DFT results

| crystal | symmetry | system | functional | remark | result |
|---|---|---|---|---|---|
| amorphous ternary oxide containing indium and gallium in a mole ratio of 1 to 2 | - | In atom (bonded to 5 O; 3.59 Å from the defect) at an O vacancy (charge 0; the missing O was bonded to 3 In and 1 Ga; nearest metals Ga at 1.8 Å, In at 2.0 Å, In at 2.0 Å, In at 2.8 Å and In at 3.6 Å) | HSE06 on r2SCAN geometries | such values missed their lab check, which had only other elements; a learned potential made the glass | ¹¹⁵In quadrupole coupling C_Q (eQV_zz/h) 201 MHz |
| SiCl3 on the Ni-terminated (100) surface of δ-Ni2Si (axes b < a < c) bearing 15.3 Si atoms per nm² | - | A = 1.05 nm² | rev-vdW-DF2 | this method missed its lab check on clean surfaces | formation energy (gas-phase references: HCl, SiH4, H2) -3.23 eV; shift in adsorption energy vs. the clean surface (positive if weaker) 0.73 eV |
| OsSi | Pm-3m | free-standing 1.78 nm thick (111) film, 21 atomic layers, both faces Si-terminated, 300 K, current along [10-1] | RPBE on rescaled r2SCAN geometries | not checked against measurements | Sharvin conductance per width G_Sh/W at a Fermi-level offset of -0.2 eV 13.4 G₀/nm; Sharvin conductance per width G_Sh/W at a Fermi-level offset of -0.1 eV 13.0 G₀/nm; Sharvin conductance per width G_Sh/W at a Fermi-level offset of +0.1 eV 9.19 G₀/nm; Sharvin conductance per width G_Sh/W at a Fermi-level offset of +0.2 eV 8.41 G₀/nm |
| bare molybdenum (110) substrate | - | band of the C-C stretch of CH bonded to two C and Mo (mixed with the bend of CH bonded to two C and two Mo; the highest in wavenumber of 3 such; 2 modes per cell) at the reacting site after the step aniline → NHPh* + H* (aniline dissociates at a bond to H), simulation cell of 1.1 nm² | r2SCAN+rVV10 | such values missed their lab check in r2SCAN+rVV10; the product may have lower forms | lowest harmonic frequency in the band 1400 cm^-1; position of the band's highest-lying mode in the harmonic approximation 1432 cm^-1 |
| CdTe (cadmium telluride) | - | F_{Te}–V_{Cd} center, charge state +1 | DFT (r2SCAN) | such values missed their lab check, which had only other elements | initial-state chemical shift of the Cd 3d binding energy with respect to the defect-free host, averaged over 2 atoms located 3.0 Å from the center of the defect 0.01 eV; defect-induced change in the 3d binding energy of one tellurium atom 3.7 Å from the center of the defect (initial-state model, relative to the perfect crystal) -0.34 eV; initial-state chemical shift of the Te 3d binding energy with respect to the defect-free host, averaged over 2 atoms located 3.8 Å from the center of the defect 0.77 eV; defect-induced change in the 3d binding energy of one cadmium atom 4.0 Å from the center of the defect (initial-state model, relative to the perfect crystal) 0.58 eV; tellurium 3d initial-state chemical shift in binding energy, referenced to the perfect lattice and averaged over the 2 atoms in the lower-valued of 2 distinct sets lying 4.5 Å from the centre of the defect 0.13 eV; initial-state ΔE_B(Te 3d) w.r.t. perfect crystal (avg. of 2 atoms at r = 4.5 Å from defect center, higher-valued of 2 site types at this r) 0.40 eV |
| adsorbate-free Ta(110) surface | - | ordered monolayer of the sulfonic acid C8H18O3S (R-SO3H → RSO3* + ½ H2, R = octyl), 4.35 × 10¹⁴ molecules/cm², 1 per cell | BEEF-vdW on rev-vdW-DF2 geometries | this kind of calculation missed its lab check; such changes were mostly too negative; its size may be too small, as electrons can leak through the layer | overlayer-induced change in work function ΔW -3.22 eV |
| amorphous InGaZnO4 quenched at 270 K/ps | - | O atom (bonded to 1 Ga and 3 Zn; 2.44 Å from the defect) at interstitial H (charge +1; as a hydroxyl; nearest metals Zn at 2.3 Å, Zn at 2.6 Å, In at 2.7 Å, Ga at 2.7 Å and Zn at 2.7 Å) | DFT (r2SCAN) | not checked against measurements; a learned potential made the glass; without the cell's charged background, about 0.2 eV higher per unit of positive charge; with the core hole its sign may differ | initial-state contribution to the O 1s binding energy shift from the average over O atoms in the defect-free film -0.06 eV; initial-state O 1s core-level binding energy shift relative to the same atom in the defect-free structure -0.22 eV |
| monoclinic HfO2 | P21/c | N on O's site next to Y on Hf's site, in its lowest form at each charge | DFT (r2SCAN) | not checked against measurements | relaxation volume in charge state +3 with the Fermi level at the valence band maximum 14.2 Å3; relaxation volume ΔV_rel of the +3 charge state, Fermi energy at the conduction band edge 16.8 Å3 |
| GaSb (gallium antimonide) | F-43m | [100] tensile test under a steady hydrostatic tensile preload of 2 GPa, otherwise free to deform, stress and strain zeroed after preloading | HSE06 on r2SCAN geometries | not checked against measurements; a rough estimate, from a coarse k-mesh | ideal strength in tension, estimated at the strain where the r2SCAN stress peaks 12.2 GPa |
| reaction 3 Al(CH3CH(CH2)CH3)3(g) + 2 Ni(PF3)4(g) → Ni2Al3(s) + 9/2 CH3CH(CH3)CH3(g) + 9/2 CH3C(CH2)CH3(g) + 8 PF3(g) | - | - | ωB97M(2) with measured sublimation enthalpies and rev-vdW-DF2's formation energy of the solid | the same calculation in ωB97M-V missed its lab check | reaction enthalpy ΔH at T = 298 K 4.71 eV |
| bare α-Al2O3(0001) | - | etch step COF2(g) → COF (on 1 Al and 1 O) + F (on 1 Al), with the surface's Al-Al, Al-O and Al-O parted (COF2 breaking its C-F bond), 1.37 nm² cell | rev-vdW-DF2//r2SCAN+rVV10 | not checked against measurements | reactant adsorption energy (negative if bound) -0.78 eV; reaction energy ΔE_r (product relative to isolated reactants) -2.71 eV |
| hydroxylated (101) face of α-cristobalite SiO2 with 4.9 OH nm⁻² present as single silanols | - | band of the Hf-Cl stretch of Cl bonded to Hf (one mode per cell) at the reacting site after the step B-O-H* + HfCl4 → B-O-HfCl3* + HCl (earlier: BCl3 binds at O-H and loses Cl as HCl, then H2O replaces the grafted group's Cl with OH, releasing HCl (twice)), simulation cell of 1.6 nm² | rev-vdW-DF2 | not checked against measurements; the product may have lower forms; less sure, as it couples to atoms that were held | out-of-plane IR intensity per cell 0.3 km/mol |
| reaction Ru(CH2CHCHCH2)(PhEt)* → Ru(CH2CHCHCH2)* + PhEt* on Ru(0001) precovered with 0.6 PhEt per nm² | - | 1.59 nm² cell, PhEt: ethylbenzene | optB88-vdW//rev-vdW-DF2 | the same calculation in rev-vdW-DF2 missed its lab check on clean surfaces' barriers; the top lies below the separated reactants or products | apparent activation barrier, referenced to the gas-phase reactant -3.20 eV |
| bare iridium (111) substrate | - | band of the bend of CH bonded to two C and Ir (the 5th highest in wavenumber of 5 such; 3 modes per cell) at the reacting site after the step RuCp2 → Ru(C5H5)* + C5H5*, simulation cell of 1.0 nm² | DFT (PBEsol) | such values missed their lab check in r2SCAN+rVV10; the product may have lower forms | intensity-weighted mean harmonic frequency 801 cm^-1 |
| free-standing (001) slab of monoclinic (P21/c) Hf0.5Zr0.5O2 with 6 cation layers | - | Hf and Zr in alternate planes, 2×1 cell, bare, doped with 1 Ti for Hf per 53 Å² cell, dopants in the outermost cation layer at the face with the lower vacuum level before doping | r2SCAN+rVV10 | not checked against measurements; includes a lasting rearrangement of the host | dopant formation energy with rutile TiO2 as source and monoclinic HfO2 as sink -0.557 eV per Ti; change in the vacuum-level step ΔE_vac due to doping (high-E_vac minus low-E_vac surface, labeled before doping) -0.35 eV |
| Si (silicon) | - | Au_{Si}–Na_{i} center, spin magnetic moments of 1 and 0 μB in charge states +1 and 0, respectively | r2SCAN + one-dimensional multiphonon theory with HSE06 coupling | the spin is unsure; from an extrapolated curve; such values missed their lab check badly, and real capture can be far faster | direct NMP hole capture cross section, 300 K, charge state 0 2.6e-14 cm² |
| an O vacancy with added F near the interface of monoclinic HfO2(001) on amorphous SiO2 | - | 0.7 Å into the monoclinic HfO2 from interface 1 | HISS | one site in one model; a metastable level in HSE06; its rebonding leaves an atom further out short of a bond; the same calculation in HSE06 missed its lab check | E_t − E_V (+1/0, m-HfO2) 5.74 eV; E_t − E_V (0/-1, m-HfO2) 5.40 eV |
| Si–N bond cleavage in Si(CH3)2(NH2)-NHSiH3 (SiCN cluster model) by two HF molecules in aqueous solution | - | 3 more waters included explicitly, 1 mol dm⁻³ etchant with its components already associated, proceeds associatively | PBE0-D3(BJ)/SMD//B3LYP-D4 | this method missed its lab check | Gibbs free energy of association of the separated reactants into the reactant complex at 25 °C -24.8 kJ/mol; free energy of TS1 (Si–F formation with H transfer) relative to the isolated reactants at 25 °C 13.6 kJ/mol; ΔG of the first intermediate (adduct) vs. separated reactants at 25 °C -26.0 kJ/mol; Gibbs free energy change from the isolated reactants to the second transition state (involving 2 H transfers) at 25 °C -10.4 kJ/mol; Gibbs free energy of the second intermediate (adduct) relative to the separated reactants at 25 °C -32.2 kJ/mol; ΔG(TS3, Si–N cleavage) vs. separated reactants at 25 °C -7.4 kJ/mol |
| vapor-phase protonolysis of Ta(N(CH3)2)5 with N2H4, yielding Ta(N(CH3)2)4(NH2NH) + HN(CH3)2 | - | - | transition-state theory with Eckart tunneling on r2SCAN-D4//ωB97X-D3(BJ) | the same calculation in ωB97M-V missed its lab check on rates | log₁₀ of the rate coefficient in cm³ molecule⁻¹ s⁻¹ at 100 °C in the high-pressure limit -17.5; log₁₀ of the rate coefficient in cm³ molecule⁻¹ s⁻¹ at 200 °C in the high-pressure limit -17.1; log₁₀ of the rate coefficient in cm³ molecule⁻¹ s⁻¹ at 300 °C in the high-pressure limit -16.8; log₁₀ of the rate coefficient in cm³ molecule⁻¹ s⁻¹ at 400 °C in the high-pressure limit -16.5 |
| amorphous ternary oxide containing indium and zinc in a mole ratio of 1 to 3 | - | O atom (bonded to 4 Zn; 3.57 Å from the defect) at an O vacancy (charge +2; the missing O was bonded to 1 In and 2 Zn; nearest metals Zn at 2.2 Å, In at 2.2 Å, Zn at 2.2 Å, Zn at 2.5 Å and Zn at 2.8 Å) | DFT (r2SCAN) | such values missed their lab check; a learned potential made the glass | ¹⁷O NMR quadrupolar coupling parameter C_Q 2.36 MHz; electric field gradient asymmetry parameter 0.36 |
| freestanding (111)-oriented Hf0.5Zr0.5O2 thin film 6 cation layers thick, cut from the ferroelectric orthorhombic Pca2_1 phase | - | polar axis c, Hf and Zr in alternate planes, 1×2 cell, with 2 × (OH⁻ added on the positive face and H⁺ added on the negative face), doped with 1 Si for Hf per 91 Å² cell, dopants in the outermost cation layer at the polarization's negative face | one-shot HSE06 on r2SCAN+rVV10 orbitals and geometries | not checked against measurements | E_sol (α-cristobalite in, m-HfO2 out) 0.835 eV per Si |
| Rh(C2H4)2(acac) adsorbed on Rh(211) precovered with 7.3 CO per nm² | - | 1.78 nm² cell, acac: acetylacetonate | optB88-vdW//rev-vdW-DF2 | the same calculation in rev-vdW-DF2 missed its lab check on clean surfaces; it binds differently on the clean surface | shift in adsorption energy vs. the clean surface (positive if weaker) 0.93 eV |
| amorphous ternary oxide containing gallium and zinc in a mole ratio of 5 to 1 | - | O atom (neighbours Ga at 1.83 Å (which has 4 O), Ga at 1.91 Å (5 O), Zn at 2.03 Å (5 O)), melt-quench model no. 6, without defects, 1 eV smearing, energy calibration from the experimental ZnO peak position | LAK with a full core hole on r2SCAN geometries | not checked against measurements; a learned potential made the glass | X-ray absorption cross-section σ at O K-edge peak 1 of 3 1.17 Mb; X-ray absorption cross-section σ at the 2nd of 3 O K-edge peaks 0.69 Mb; photoabsorption cross-section σ at the 3rd of 3 O K-edge peaks 0.49 Mb |
| pre-reaction complex of the gas-phase ligand exchange NiCl2 + GeH4 → NiHCl + GeH3Cl | - | on the triplet surface | PBE0-D3(BJ)//ωB97X-D3(BJ) | not checked against measurements | H_rel (298 K, separated reactants as zero) -30.4 kJ/mol |
| wurtzite ZnO doped with 8.33% Cd on the cation sites | - | film orientation (0001), -2% biaxial strain, Zn44Cd4O48 simulation cell, one quasi-random structure | r2SCAN+rVV10 | this method missed its lab check | high-frequency relative permittivity ε_∞ perpendicular to c 4.57; high-frequency dielectric constant parallel to the c axis 4.74 |
| metathesis reaction HfF4 + SiH(CH3)3 → HfHF3 + SiF(CH3)3 in the gas phase | - | - | transition-state theory with Eckart tunneling on ωB97M-V//ωB97X-D3(BJ) | not checked against measurements | log₁₀ of the rate coefficient in cm³ molecule⁻¹ s⁻¹ at 100 °C in the high-pressure limit -25.0; log₁₀ of the rate coefficient in cm³ molecule⁻¹ s⁻¹ at 200 °C in the high-pressure limit -22.8; log₁₀ of the rate coefficient in cm³ molecule⁻¹ s⁻¹ at 300 °C in the high-pressure limit -21.3; log₁₀ of the rate coefficient in cm³ molecule⁻¹ s⁻¹ at 400 °C in the high-pressure limit -20.3 |
| the aqueous cleavage of the Si-Si bond of SiH(SiH3)(OH)-SiH3 (a cluster model of silicon) by HF2⁻ with NH4⁺ | - | 3 further explicit waters, etchant at 1 mol/L, its parts already together, associative path | ωB97M-V/C-PCM//B3LYP-D4 | this method missed its lab check; the change with temperature is unreliable | base-10 logarithm of the per-bond Eyring rate in s⁻¹ at 80 °C and a pre-associated etchant concentration of 1 mol L⁻¹ 0.0 |
| monoclinic gallia | - | S_{O}–S_{O} center, charge +1, spin 1/2, on the O site with 3 Ga at a mean 1.91 Å and the O site with 3 Ga at a mean 1.91 Å, about Ci symmetry, nucleus: Ga with 5 O at 1.93 to 2.09 Å and 1 S at 2.36 Å, 2.36 Å from the atom with the most spin, mean of 2 alike | PBEsol on HSE06 geometries | this charge is never the stable one | ⁶⁹Ga quadrupole coupling constant 6.90 MHz; atomic spin population (Voronoi partitioning) 0.050 electrons |
| the gas-phase dissociation TiCl2(NMe2)⁺ → TiCl2 + NMe2⁺ (rearranged) | - | - | ωB97M-V//ωB97X-D3(BJ) | not checked against measurements; unsure, as CCSD(T) disagrees | ΔE_diss(0 K) 1.33 eV |
| Ge4Se3S | P-1 | Ga_{Ge}, chemically ordered alloy, 2i lattice site, coordination shell of 1 S and 2 Se with mean radius 2.53 Å | hybrid DFT (HSE06) | a charge may not be stable; not checked against measurements | zero-phonon line for electron capture in charge state 0 0.96 eV |
| Hf0.5Zr0.5O2:Ca (Pca2₁, 6.25% cation-site substitution, 3.12% of O sites vacant for charge balance) | - | ε_xx = ε_yy = 0% referred to the polar phase's (001) plane, this phase's own lowest-energy orientation, one SQS realization, Hf15Zr15Ca2O62 | HSE06 on r2SCAN+rVV10 geometries | not checked against measurements | HOMO offset relative to the polar Pca2_1 film, with levels aligned at the anions 0.00 eV; E_CBM − E_CBM(polar Pca21 film), aligned at the anions 0.00 eV |
| ZnO (zinc(II) oxide) | - | N_{O}–S_{O} center, charge +2, spin 1/2, about C1 symmetry, nucleus: Zn with 3 O at 1.91 to 1.95 Å and 1 S at 2.38 Å, 3.3 Å from the atom with the most spin | r2SCAN on HSE06 geometries | - | ⁶⁷Zn quadrupolar coupling constant C_Q 34.9 MHz; atomic spin population (Voronoi partitioning) 0.026 electrons |